formula	case	method	remark	initial-state Ga 1s binding energy relative to the average for gallium in the defect-free film [eV]	initial-state Ga 1s core-level shift (CLS) from the same atom's binding energy in the pristine structure [eV]
a-InGaZnO4 (cooling rate 3 K/ps)	Ga atom (bonded to 5 O; 4.00 Å from the defect) at interstitial H (charge -1; as a hydroxyl; nearest metals Ga at 2.4 Å, Ga at 2.4 Å, In at 2.6 Å, In at 2.7 Å and In at 2.9 Å)	r2SCAN	not checked against measurements; a learned potential made the glass; metals trap two of the electrons, and in HSE06 such forms are almost never as stable as charge +1; without the cell's charged background, about 0.2 eV higher per unit of positive charge; with the core hole its sign may differ	0.00	0.05
amorphous form of Ga2O3	Ga atom (bonded to 5 O; 3.46 Å from the defect) at interstitial H (charge -1; as H on metal; nearest metals Ga at 1.5 Å, Ga at 2.3 Å, Ga at 3.0 Å, Ga at 3.4 Å and Ga at 3.5 Å)	r2SCAN	not checked against measurements; a learned potential made the glass; usually not the lowest form at this charge; includes a lasting rearrangement of the glass; without the cell's charged background, about 0.2 eV higher per unit of positive charge; with the core hole its sign may differ	0.23	0.13
amorphous indium gallium zinc oxide with an atomic ratio of In:Ga:Zn = 2:2:1	Ga atom (bonded to 4 O; 2.49 Å from the defect) at interstitial H (charge +1; as a hydroxyl; nearest metals Ga at 2.3 Å, Ga at 2.5 Å, Ga at 2.5 Å, In at 2.6 Å and Zn at 3.0 Å)	r2SCAN	not checked against measurements; a learned potential made the glass; without the cell's charged background, about 0.2 eV higher per unit of positive charge; with the core hole its sign may differ	0.40	0.26
amorphous indium gallium zinc oxide with an atomic ratio of In:Ga:Zn = 4:2:3	Ga atom (bonded to 4 O; 3.95 Å from the defect) at an O vacancy holding two H (charge 0; as two H on metals; the missing O was bonded to 3 In; nearest metals In at 2.0 Å, In at 2.2 Å, In at 2.3 Å, Ga at 3.0 Å and Zn at 3.1 Å)	r2SCAN	not checked against measurements; a learned potential made the glass; with the core hole its sign may differ	0.21	0.10
amorphous indium gallium zinc oxide with an atomic ratio of In:Ga:Zn = 3:2:1	Ga atom (neighbours O at 1.81, 1.85, 1.90 and 1.90 Å; nearest metal In at 2.95 Å; 3.76 Å from the defect) at an O vacancy (charge +2; the missing O was bonded to 2 In and 2 Ga; nearest metals In at 2.2 Å, Ga at 2.2 Å, Ga at 2.3 Å, In at 2.4 Å and In at 3.0 Å)	r2SCAN	not checked against measurements; a learned potential made the glass; includes a lasting rearrangement of the glass; without the cell's charged background, about 0.2 eV higher per unit of positive charge; with the core hole its sign may differ	0.79	0.49
amorphous gallium zinc oxide with an atomic Ga:Zn ratio of 5:1	Ga atom (bonded to 4 O; 3.49 Å from the defect) at an O vacancy (charge +2; the missing O was bonded to 1 Ga and 2 Zn; nearest metals Ga at 2.3 Å, Zn at 2.9 Å, Ga at 2.9 Å, Zn at 2.9 Å and Ga at 3.3 Å)	r2SCAN	not checked against measurements; a learned potential made the glass; without the cell's charged background, about 0.2 eV higher per unit of positive charge; with the core hole its sign may differ	0.31	0.15
amorphous indium gallium zinc oxide with an atomic ratio of In:Ga:Zn = 3:1:1	Ga atom (bonded to 5 O; to 4 O without the defect; 2.75 Å from the defect) at interstitial H (charge -1; as H on metal; nearest metals In at 1.8 Å, Zn at 1.9 Å, Ga at 2.7 Å, In at 2.9 Å and In at 3.3 Å)	r2SCAN	not checked against measurements; a learned potential made the glass; usually not the lowest form at this charge; without the cell's charged background, about 0.2 eV higher per unit of positive charge; with the core hole its sign may differ	0.50	0.10
amorphous indium gallium zinc oxide with an atomic ratio of In:Ga:Zn = 1:4:1	Ga atom (bonded to 5 O; 3.44 Å from the defect) at interstitial H (charge -1; as H on metal; nearest metals Zn at 1.6 Å, Ga at 1.8 Å, Ga at 2.7 Å, Ga at 3.4 Å and Ga at 3.4 Å)	r2SCAN	not checked against measurements; a learned potential made the glass; usually not the lowest form at this charge; without the cell's charged background, about 0.2 eV higher per unit of positive charge; with the core hole its sign may differ	0.17	-0.40
amorphous indium gallium zinc oxide with an atomic ratio of In:Ga:Zn = 4:1:1	Ga atom (bonded to 4 O; 3.38 Å from the defect) at interstitial H (charge -1; as H on metal; nearest metals In at 1.7 Å, In at 2.1 Å, In at 3.1 Å, Ga at 3.2 Å and Ga at 3.4 Å)	r2SCAN	not checked against measurements; a learned potential made the glass; usually not the lowest form at this charge; without the cell's charged background, about 0.2 eV higher per unit of positive charge; with the core hole its sign may differ	-0.14	-0.08
amorphous In-Ga-Zn oxide (In:Ga:Zn = 1:2:1)	Ga atom (bonded to 4 O; 2.55 Å from the defect) (the higher in shift of 2 such) at interstitial H (charge +1; as a hydroxyl; nearest metals Ga at 2.5 Å, Ga at 2.5 Å, In at 2.6 Å, Ga at 2.9 Å and Ga at 3.3 Å)	r2SCAN	not checked against measurements; a learned potential made the glass; without the cell's charged background, about 0.2 eV higher per unit of positive charge; with the core hole its sign may differ	0.14	0.07
amorphous indium gallium zinc oxide with an atomic ratio of In:Ga:Zn = 1:3:2	Ga atom (neighbours O at 1.87, 1.88 and 1.92 Å; H at 1.59 Å; nearest metal Zn at 2.85 Å; 1.59 Å from the defect) at an O vacancy holding two H (charge +2; as one H on metal and a hydroxyl; the missing O was bonded to 1 Ga and 3 Zn; nearest metals Ga at 1.7 Å, Zn at 2.1 Å, Zn at 2.2 Å, Zn at 2.7 Å and Ga at 3.0 Å)	r2SCAN	not checked against measurements; a learned potential made the glass; includes a lasting rearrangement of the glass; without the cell's charged background, about 0.2 eV higher per unit of positive charge; with the core hole its sign may differ	0.66	0.45